Computed values

a 4-layer stack of MoS2 in AbA BcB CbC BcB stacking, sites lettered from the bottom, anions in capitals
functional: HSE06 on r2SCAN+rVV10 geometries
remark: not checked against measurements
contribution of layer 1 from the bottom to the conduction band minimum: 100 %
contribution of layer 2 from the bottom to the conduction band minimum: 0.00 %
contribution of layer 3 from the bottom to the conduction band minimum: 0.00 %
contribution of layer 4 from the bottom to the conduction band minimum: 0.00 %

a 4-layer stack of InSe in AbbA CaaC AccA CaaC stacking, sites lettered from the bottom, anions in capitals
functional: HSE06 on r2SCAN+rVV10 geometries
remark: not checked against measurements
contribution of layer 1 from the bottom to the conduction band minimum: 20 %
contribution of layer 2 from the bottom to the conduction band minimum: 31 %
contribution of layer 3 from the bottom to the conduction band minimum: 30 %
contribution of layer 4 from the bottom to the conduction band minimum: 19 %